First-principles data

LAK on r²SCAN geometries predicts that BAs (F-43m) with Zn on 1.56% of the B sites (5.7×10²⁰ cm⁻³) (periodic array of neutral dopants, at the undoped r2SCAN lattice, no spin-orbit coupling) (remark: not checked against measurements) has a Fermi level depth below the valence band maximum (undoped host, rigid-band approximation, same hole concentration) of 0.249 eV and a rigid-band DOS at E$_F$ of the host at the same p-type carrier concentration of 3.6e+21 per eV per cm³.

r²SCAN molecular dynamics predicts that the recoil ejection of F from the surface of clean Al(111) surface after addition of 4.8 F/nm² (PKA: outermost F with 1 F–Al bond to the surface, E$_{PKA}$ = 8.143 eV, direction: outward normal, cell: 0.83 nm², temperature: 0 K, one trajectory) has a ΔE$_{pot}$(t = 6.19 fs) of 1.89 eV, a ΔE$_{pot}$(t = 13.65 fs) of 3.88 eV, a ΔE$_{pot}$(t = 21.34 fs) of 5.04 eV, a ΔE$_{pot}$(t = 32.72 fs) of 5.89 eV, a ΔE$_{pot}$(t = 46.11 fs) of 6.49 eV and a ΔE$_{pot}$(t = 58.33 fs) of 6.58 eV.

LAK on r²SCAN geometries gives an O atom (bonded to 1 In and 2 Ga; 3.66 Å from the defect) at an O vacancy (charge 0; the missing O was bonded to 1 In and 2 Ga; nearest metals Ga at 1.5 Å, Ga at 1.7 Å, In at 2.2 Å, Ga at 3.5 Å and Ga at 3.6 Å) in amorphous indium-gallium oxide (1:5 In:Ga) (remark: such values missed their lab check; a learned potential made the glass) a C_Q(¹⁷O) of 5.66 MHz.

HSE06 predicts that a Ga atom (bonded to 3 N at 1.88 Å and 1 H at 1.95 Å; bonded to the added H; 4.3 Å into the GaN from the interface at the Ga face (0001) of GaN) at interstitial H (charge +1; 2.4 Å into the GaN from the interface at the Ga face (0001) of GaN) in a stack of commensurately strained Al$_{0.25}$Ga$_{0.75}$N on (0001) GaN (remark: one small model of the interface; the alloy is an ordered stand-in) has a ground-state IAO charge of Ga of 0.86 e.